wurtzite GaN, Li atom occupying a Ga lattice site adjacent to interstitial Li, charge state -1 by r²SCAN → Bader charge of Ga (one atom 3.3 Å from the defect's centre) 1.61 e, Bader charge of Ga (mean over 2 atoms 3.7 Å from the defect's centre) 1.61 e, Bader charge of Ga (one atom 3.8 Å from the defect's centre) 1.61 e, Bader charge of Ga (one atom 3.9 Å from the defect's centre) 1.60 e